Simulation summary

Crystal, Symmetry, Case, Method, Remark, Result, expt.
rhombohedral CaGa10O16, "R3m, #160", -, Boltzmann equation in r2SCAN, -, "highest-to-lowest directional ratio of lattice thermal conductivity κl at 300 K obtained by solving the BTE with r2SCAN force constants 1.40; smallest eigenvalue of the κL tensor at 300 K (r2SCAN-BTE) 3.97 W m-1 K-1; mean phonon Γ/ω (r2SCAN, 300 K) 2.7 %; r2SCAN BTE lattice thermal conductivity at 300 K, averaged over x, y and z 4.50 W m-1 K-1", -
beta-zinc molybdate, -, (010) face, r2SCAN+rVV10, -, surface energy 0.62 J/m2, -
triclinic Zr15VO32, "P1, #1", -, r2SCAN+U, -, bulk modulus B 202 GPa, -
tetragonal Fe5AlSi4, "P4/mmm, #123", -, r2SCAN, -, magnetic moment per atom 0.00 μ_B/atom, -
cubic AlZr4Se8, "F-43m, #216", (100) face, r2SCAN, -, E_vac − EF 4.27 eV, -
monoclinic OsSbTe, "P21/c, #14", -, r2SCAN+rVV10, -, mass per unit volume 10.88 g cm⁻³; formation energy with respect to competing phases -15 meV atom⁻¹; cohesive energy (E_coh) 4.77 eV per atom, "density 10.96 g/cm³ (arsenopyrite type, 298 K, X-ray density)"
2H-tungsten diselenide, -, -, HSE06, -, computed minimum direct band gap 1.93 eV, "smallest direct gap 1.78 eV (2H, single crystal, 117 K, A exciton series limit, n = 2 to 5, thickness above 200 nm, exciton absorption series)"
tetragonal CaIrSi3, "I4mm, #107", -, r2SCAN, -, V/N 17.3 Å^3/atom, -
inverse spinel nickel ferrite, "Imma, #74", -, r2SCAN+U, -, bulk modulus B 198 GPa, NiFe2O4 (Fd-3m): bulk modulus 198.2 GPa
orthorhombic SrPd3O6, "Cmmm, #65", temperature: 300, Boltzmann equation in PBEsol, without scattering by electrons, PBEsol-BTE ⟨κ_lat⟩ at 300 K 28.52 W m-1 K-1; PBEsol Boltzmann-transport lattice thermal conductivity κl along the lowest-κ direction at 300 K 27.11 W m-1 K-1; ratio of highest to lowest directional lattice thermal conductivity at 300 K from the Boltzmann transport equation with PBEsol 1.10, -
Ra2Mn2Sb2O, P63/mmc, -, HSE06, -, computed bandgap energy 1.42 eV, -
Ho3N2Se, P63/mmc, -, r2SCAN, -, E_f -2.01 eV per atom, -
monoclinic Mg3Nb2O8, "C2/m, #12", -, the Bethe-Salpeter equation for an X-ray absorption spectrum (on r2SCAN's bands), at one of O's 3 sites, BSE-calculated cross-section σ at the first peak of the oxygen K-edge NEXAFS spectrum 1.47 Mb, -
tetragonal CuZn2AlTe4, "I-42m, #121", -, "strained cells' levels (r2SCAN, without spin-orbit coupling)", -, CBM deformation potential E_def 6.4 eV, -
zircon gadolinium vanadate, -, -, "r2SCAN with the gap of HSE06, with independent particles", -, "k (film, λ = 193 nm) 0.86; index of refraction of the film at 193 nm 2.33", -
GaAlSnTe, Cc, -, strained cells' stresses (r2SCAN+rVV10), -, input longitudinal modulus for the AMSET calculation 82 GPa, -
BaAu2Sb2, P21/m, -, r2SCAN, -, highest Γ-point phonon frequency without LO–TO splitting 154 1/cm; minimum optical vibrational frequency 33 1/cm; in-phase vibration frequency of Ba and its periodic replicas 74.5 1/cm, -
Ag2SnTeS2, Cmc21, -, "r2SCAN+rVV10, harmonic", -, "lowest zone-centre optical mode frequency calculated with r2SCAN (negative if imaginary) 19 1/cm; highest optical phonon frequency at the Gamma point calculated with r2SCAN without LO/TO splitting 355 1/cm; r2SCAN minimum phonon frequency ω_min over cell-doubling modes (< 0 if imaginary) 8 1/cm; largest imaginary phonon frequency (r2SCAN, given as negative, 0 if none) 0 1/cm; r²SCAN maximum phonon frequency ω_max 372 1/cm; mean vibrational frequency from the r²SCAN functional 142 1/cm", -
tetragonal In4Sb3Se, "I4/mmm, #139", (101) face, r2SCAN+rVV10, -, surface energy 0.58 J/m2, -
orthorhombic KSn3As3, "Pnma, #62", -, r2SCAN+rVV10, -, bulk modulus B 23 GPa, -
tetragonal CaNi2Ge2, "I4/mmm, #139", "(105) face, no spin", r2SCAN, -, E_vac − EF 3.65 eV, -
TlMnF4, C2/c, -, r2SCAN+U, -, mass per unit volume 6.14 g cm⁻³; formation energy with respect to competing phases -30 meV atom⁻¹, -
4H-silicon carbide, -, (21-30) face, r2SCAN, -, surface energy 3.14 J/m2, "SiC (hexagonal, P63mc): mean surface energy 3 J/m²"
BaSr2UN4, Fmm2, -, r2SCAN, -, elastic shear modulus 37 GPa; elastic modulus (E) 96 GPa, -